1. Cu3Al (space group Pmmn), free-standing 0.63 nm thick (100) film, with the a axis shorter than b, 3 atomic layers, 300 K, current along [010]: r2SCAN (remark: not checked against measurements) ballistic conductance per width 9.19 G₀/nm, ballistic conductance per cross-sectional area 1.13 ×10¹⁵ S/m², ratio to the bulk's ballistic conductance per area 1.20, ratio to the bulk's conductivity (at the same constant relaxation time) 1.20
2. non-crystalline In–Ga–Zn oxide with [In]:[Ga]:[Zn] = 3:2:1, O atom (bonded to 1 In, 1 Ga and 1 Zn at 1.83 to 2.03 Å), no defects, quench #7: HSE06 on r²SCAN geometries (remark: such values missed their lab check; a learned potential made the glass) quadrupole coupling C_Q of ¹⁷O 5.66 MHz
3. WN (space group Pm-3m), Br trapped at a vacancy of W, V_W-trapped Br, 3 W/7 N coordination, host N relaxed away from lattice sites, V_W formation counted, referenced to Br2(g) and pure W: r2SCAN (remark: not checked against measurements) solution energy (without zero-point energy) 4.72 eV, solution energy (with zero-point energy) 4.75 eV
4. amorphous Ga-Zn mixed oxide with a molar Ga-to-Zn ratio of 2:1, O atom (neighbours Ga at 1.84 Å (which has 4 O), Ga at 1.87 Å (4 O), Zn at 1.99 Å (3 O); 3.4 Å from the defect) at an O vacancy (charge +1; the missing O was bonded to 2 Ga and 2 Zn; nearest metals Zn at 1.8 Å, Zn at 1.8 Å, Ga at 2.1 Å, Ga at 2.4 Å and Ga at 3.5 Å): r2SCAN (remark: a learned potential made the glass; this form is never the stable one in HSE06) net s spin on the atom (in its PAW sphere) 0.005 electrons, net p spin on the atom (in its PAW sphere) 0.035 electrons
5. non-bridging O bonded to one Al near the a-Al2O3/1L MoS2 interface, 0.9 Å into the amorphous Al2O3 from interface 2, total charge 0, reaction: O-H → bare O + H on a nearby anion: HSE06+D3(BJ) (remark: one path at one site in one model; a route with other bond changes is lower; not checked against measurements) forward barrier 3.67 eV
6. O_i in a-In2O3, at a site where it relaxes in charge state 0 to a peroxide ion, with O–In bonds of 2.12 and 2.20 Å on one O and 2.17 and 2.21 Å on the other: HSE06 (relaxed in HSE06) (remark: a learned potential made the glass; not checked against measurements, and a related check on crystals missed; one site in one model; includes a lasting rearrangement of the glass) transition level below conduction band (0/-1) 0.33 eV, transition level below conduction band (-1/-2) 1.09 eV, transition level above valence band (0/-2) 1.44 eV, transition level above valence band (0/-1) 1.81 eV, transition level above valence band (-1/-2) 1.06 eV
7. fluorinated ZnO(10-10) (wurtzite) with F at 11.9 per nm², Cl atom (bonded to 2 Zn of the surface) of reacted SiCl4 (split into Cl3Si (on O) and Cl (on Zn)), 0.75 nm⁻² coverage: r²SCAN ΔSCF on r²SCAN+rVV10 geometries (remark: its lab check passed, but had no case like this; the surface is metastable, as it has a lower form; other products may be lower) core-level Cl 2p3/2 binding energy (from the vacuum level of the adsorbate-free surface, calibrated to one measured line) 205.61 eV
8. SiMe4 adsorbed on GaN(0001), with NH2 on three in four of the top Ga atoms and NH3 on the rest, molecular adsorption, coverage 0.95 nm⁻²: HSE06-D3//r²SCAN+rVV10 (remark: not checked against measurements; the slab has an unscreened polarization field) adsorption energy (negative if bound) -0.40 eV
9. IrAl (space group Pm-3m), vacancy-assisted Ta migration, on the Ir sublattice, in a pair with one Ir vacancy: PBEsol on r²SCAN geometries (remark: the same calculation in r2SCAN missed its lab check; an upper bound) activation energy of diffusion at a fixed vacancy concentration 4.67 eV
10. atomic C on the Ni/Si-terminated NiSi(010) surface, axes b < a < c, 1.7 C atoms/nm², most stable site: rev-vdW-DF2 height of C above the clean surface's top atoms 0.50 Å, distance from C to the nearest Si 1.81 Å, distance from C to the nearest Ni 1.95 Å, Bader charge of C -1.77 e
11. Si (space group Fd-3m), interstitial Pt at the 90° Shockley partial, Burgers vector 1/6⟨112⟩, line along ⟨110⟩, glide plane (111), core structure: glide set, with the double-period reconstruction, one defect per 15.4 Å of line: r2SCAN distance from Pt to its nearest atom (at the core, charge 0) 2.34 Å, Löwdin charge of Pt (at the core, charge 0) 0.32 e, distance of its best site from the core's centre (charge 0) 1.5 Å, excess Voronoi volume of its best site in the clean core (charge 0) 3.7 %
12. Ti-O hydrolysis step in acidic wet etching of TiO2 (modeled by the Ti(OH)3-OTi(OH)3 cluster) with aqueous H3O⁺, no added explicit water, 1 mol L⁻¹ etchant, hydrolytic cleavage path: ωB97M-V/SMD//B3LYP-D4 (remark: this method missed its lab check; the metal has fewer neighbors than in many solids, so may react far more easily than its film; the metal may hold too few waters; with so few waters the barrier may be far off; ωB97M-V's barriers on metals are below measured ones; forms with a further bridge, which can be much lower, were left out) gas-phase electronic part of the Gibbs energy barrier at 25 °C 77.2 kJ/mol, continuum solvation part of the Gibbs energy barrier at 25 °C -10.7 kJ/mol, zero-point part of the Gibbs energy barrier at 25 °C -13.8 kJ/mol, thermal enthalpy part of the Gibbs energy barrier at 25 °C 0.0 kJ/mol, entropic (-TΔS) part of the Gibbs energy barrier at 25 °C -0.3 kJ/mol
13. Si-doped GaAlAs2 (P-4m2, 3.12% of Al sites substituted, 3.4×10²⁰ cm⁻³), periodically doped ordered alloy, neutral impurities, r2SCAN cell parameters from before doping, excluding SOC: TASK on r²SCAN geometries (remark: the same calculation in HSE06 missed its lab check; the sampled k-points may miss some valleys) Fermi level above the valence band edge 2.327 eV, optical effective mass of the electrons 0.285 m_e, unscreened plasma energy 1.29 eV
14. bare InAs(110) surface, etch step *InCl2 + Cl2(g) → *InCl2-Cl + Cl (on 1 As) (Cl2 splitting its Cl-Cl bond; once the site has reacted with 2 Cl2), 1.57 nm² supercell: r²SCAN+rVV10 (remark: not checked against measurements) adsorption energy before reaction (negative if bound) -0.64 eV, energy of the same dissociation (from the separated reactants to its lowest product found, which may be bonded otherwise than in the equation) -2.61 eV
15. 4H-SiC(0001), with one OH on each top Si atom, ordered monolayer of the silanetriol C7H10O3Si (O-H* + R-Si(OH)3 → O-Si(OH)2R* + H2O, R = benzyl), 3.49 molecules per nm², 2 per cell: optB88-vdW on rev-vdW-DF2 geometries (remark: this kind of calculation missed its lab check; on the hexagonally stacked one of this polytype's two terraces; such changes were mostly too negative; the silanes aren't cross-linked; the uncoated slab has two close forms, which differ in work function) change in work function on coating (the step in the vacuum level, with no band bending) 0.65 eV
16. non-crystalline In–Ga–Zn oxide with [In]:[Ga]:[Zn] = 3:1:1, In atom (bonded to 6 O; 3.47 Å from the defect) at an O vacancy with one H 2.9 Å away (charge -1; as H on metal; the missing O was bonded to 2 In, 1 Ga and 1 Zn; the metals nearest to the vacant site are In at 1.4 Å, Ga at 1.7 Å, In at 2.5 Å, Zn at 2.5 Å and In at 3.6 Å): HSE06 on r²SCAN geometries (remark: such values missed their lab check, which had only other elements; a learned potential made the glass; metals trap two of the electrons, and in HSE06 such forms are almost never as stable as charge +1) quadrupole coupling C_Q of ¹¹⁵In -274 MHz
17. elementary step Si3H8* → SiH3SiHSiH3* + H* on NbSi2(10-12) (Si termination) with CH3 pre-adsorbed at 7.8 per nm², supercell area of 1.53 nm²: harmonic transition-state theory on optB88-vdW//rev-vdW-DF2 (remark: the same calculation in rev-vdW-DF2 missed its lab check on clean surfaces' barriers; the surface itself rearranges; it may split as it lands; the barrier may be too high, as the path starts above the reactants' lowest state; the layer rearranges into a higher form than its reference, and a lower one may exist; may include a further rebuilding of the surface) log10 of the forward rate constant in s⁻¹ (200 °C) -5.4, log10 of the forward rate constant in s⁻¹ (300 °C) -2.6, log10 of the forward rate constant in s⁻¹ (400 °C) -0.7
18. amorphous Si30B8O72 (borosilicate glass, 4 B : 15 Si), reaction Si-O + NH3 → Si-NH2 + H-O of one molecule with one Si-O bond, average of 3 typical bonds: r²SCAN on r²SCAN+rVV10 geometries (remark: barely checked against measurements; the glass is a bond-switching model; probably about 0.2 eV too low, to judge by coupled cluster on molecules; at some sites it includes the molecule's move from another atom, where it may react more easily) activation barrier (from the molecule's lowest state beside the bond) 2.06 eV
19. 2H-MoSe2 (space group P63/mmc), B on Mo's site: DD-RSH-CAM (remark: this method missed its lab check) lowest stable charge -2 e
20. non-crystalline In–Ga–Zn oxide with [In]:[Ga]:[Zn] = 1:2:1, O atom (bonded to 2 In, 1 Ga and 1 Zn; 3.59 Å from the defect) at interstitial H (charge +1; as a hydroxyl; nearest metals Zn at 2.4 Å, Ga at 2.5 Å, In at 2.7 Å, Zn at 2.8 Å and Zn at 2.9 Å): HSE06 on r²SCAN geometries (remark: such values missed their lab check; a learned potential made the glass) quadrupole coupling C_Q of ¹⁷O -3.59 MHz
21. Ir (space group Fm-3m), Co on Ir's site at the top of the slip by 1/6[11-2] on (111): RPBE on r²SCAN geometries (remark: not checked against measurements) segregation energy (on the site near the fault that is lowest in r2SCAN, but not in this method, negative if bound) -0.026 eV
22. amorphous SiO2 with 4.1 OH per nm², etch step (*O)3SiF + HF(g) + MeOH(g) → (*O)2SiF2 + *OH + CH3OH(g) (HF breaking the Si-O back bond, with MeOH as the proton's relay), at the Si that starts bonded to F at 1.58, O at 1.60, O at 1.61 and O at 1.63 Å, whose 1.63 Å bond breaks, 1.45 nm² cell: HSE06-D3(BJ)//r²SCAN+rVV10 (remark: not checked against measurements; one patch of a glass that a learned potential made; one site of one small amorphous model; the reference surface relaxed to a lower form; the surface is metastable, as it has a lower form) co-adsorption energy of both molecules before reaction (negative if bound) -1.26 eV, reaction energy (from the separated reactants to the separated products) -1.30 eV, reaction energy (from the separated reactants to the adsorbed products, before desorption) -2.02 eV, desorption energy of the gaseous product 0.73 eV
23. amorphous In-Ga-Zn oxide (In:Ga:Zn = 2:3:1), Ga atom (bonded to 4 O; 3.64 Å from the defect) at interstitial H (charge +1; as a hydroxyl; nearest metals Ga at 2.5 Å, Ga at 2.6 Å, Ga at 2.6 Å, Zn at 2.7 Å and In at 2.8 Å): LAK on r²SCAN geometries (remark: such values missed their lab check; a learned potential made the glass) quadrupole coupling C_Q of ⁷¹Ga 15.6 MHz
24. amorphous In-Zn mixed oxide with a molar In-to-Zn ratio of 1:1, Zn atom (bonded to 3 O; 3.78 Å from the defect) at an O vacancy (charge 0; the missing O was bonded to 1 In and 2 Zn; nearest metals Zn at 1.7 Å, In at 1.8 Å, Zn at 2.3 Å, Zn at 3.4 Å and Zn at 3.5 Å): r2SCAN (remark: not checked against measurements; a learned potential made the glass; the structure isn't a minimum in HSE06; with the core hole its sign may differ) initial-state Zn 1s binding-energy shift (relative to its element's mean in the defect-free film) 0.54 eV, initial-state Zn 1s binding-energy shift (relative to the same atom without the defect) -0.06 eV
25. near-interface N vacancy complexed with 2 H atoms at Si3N4/Si(001), 2.1 Å into the a-Si3N4 from interface 1: HSE06 (remark: one site in one model; the defect moves or rebonds away from this site; not checked against measurements) binding energy (positive if bound) relative to 2 separate atoms of interstitial H 4.3 Å into the amorphous Si3N4 (Fermi level at the VBM of Si) -0.91 eV
26. (111) surface of germanium with every outermost atom terminated by a single hydrogen atom, etch step (*Ge)SiHCl2 + HCl(g) → *GeH + SiHCl3(g) (HCl breaking the last Si-Ge back bond), cell area 1.25 nm²: r²SCAN+rVV10 (remark: this method missed its lab check on barriers) activation barrier (from the adsorbed state) 1.47 eV, transition-state energy (relative to the separated reactants) 1.27 eV, reverse barrier (from the adsorbed products) 1.99 eV, overall barrier (largest rise from any state to a later one, desorption included) 1.47 eV
27. baddeleyite (ZrO2), C incorporated on the O sublattice, at the O site with 3 Zr neighbors (average distance 2.09 Å), spin moment 1 μB in the +5 charge state and 0 μB in the +4 charge state, with the +5 charge state in a metastable structure: r²SCAN + one-dimensional multiphonon theory with HSE06 coupling (remark: it has rearranged away from the named sites; one charge is never the lowest (negative U); other routes probably dominate; such values missed their lab check badly, and real capture can be far faster) direct multiphonon capture cross-section at 300 K (electron capture at charge +5) 1.4e-23 cm²
28. a-InGaZnO4 obtained at a quenching rate of 3 K ps⁻¹, Zn atom (bonded to 4 O; 3.51 Å from the defect) at an O vacancy with one H 2.2 Å away (charge -1; as H on metal; the missing O was bonded to 2 Ga and 1 Zn; the metals nearest to the vacant site are Ga at 1.6 Å, Ga at 1.6 Å, Zn at 2.1 Å, Ga at 3.2 Å and Zn at 3.4 Å): r2SCAN (remark: such values missed their lab check; a learned potential made the glass; metals trap two of the electrons, and in HSE06 such forms are almost never as stable as charge +1) quadrupole coupling C_Q of ⁶⁷Zn -21.3 MHz, field-gradient asymmetry η 0.47
29. cubic SrTiO3 (space group Pm-3m), Au incorporated on the Sr sublattice, μi = μi(pure element) for every species: HSE06 (remark: not checked against measurements) formation energy with Fermi level in mid gap 8.43 eV, most stable charge with Fermi level in mid gap 1 e, formation energy with Fermi level at valence band top (charge +1) 6.77 eV, formation energy with Fermi level at valence band top (charge -1) 10.30 eV
30. HfO2/SiO2/(001) Si heterostructure, Si atom (bonded to 3 O at 1.61 to 1.62 Å and 1 Si at 2.31 Å; bonded to the added O; 0.2 Å into the Si from the Si/SiO2 interface at the channel's upper face) at interstitial O (charge 0; 0.8 Å into the Si from the Si/SiO2 interface at the channel's upper face) in a stack: PBEsol ΔSCF on HSE06 geometries (remark: atoms' shifts narrowly missed their lab check; one small model of the interface; the frozen core made Si's shifts 12% too large in test molecules) core-level Si 2p binding-energy shift (relative to the mean line inside the Si without the defect) 2.05 eV, initial-state part of the Si 2p shift (relative to the mean line inside the Si without the defect) 0.90 eV, final-state (screening) part of the Si 2p shift (relative to the mean line inside the Si without the defect) 1.15 eV
31. the reaction SiH3CH3* → CH3* + SiH3* on Ru/Si-terminated CsCl-type RuSi(110) precovered with 6.2 CO per nm², 0.97 nm² cell: harmonic transition-state theory on rev-vdW-DF2 (remark: this method missed its lab check on clean surfaces' barriers; it may split as it lands; the surface itself rearranges) log10 of the forward rate constant in s⁻¹ (200 °C) -3.8, log10 of the forward rate constant in s⁻¹ (300 °C) -1.0, log10 of the forward rate constant in s⁻¹ (400 °C) 1.0
32. (-111) surface of HfF4, reaction Hf(Me2amd)2* + F* + H(Me2amd)(g) → Hf(Me2amd)3* + HF(g) (Me2amd = N,N'-dimethylacetamidinate) at a top Hf atom (originally bonded to 6 F), 1.78 nm² supercell: HSE06-D3(BJ)//r²SCAN+rVV10 (remark: not checked against measurements; a state may be metastable) reaction energy of the ligand's uptake 1.25 eV